With r2SCAN, we obtain for La4Rh3 in No. 220 a crystal density of 7.92 g/cm^3, a formation energy ΔEcp relative to the most competing phases of -6 meV atom⁻¹, a cohesive energy Ec of 5.31 eV atom⁻¹ and a density of states at the Fermi level of 0.75 per eV per atom.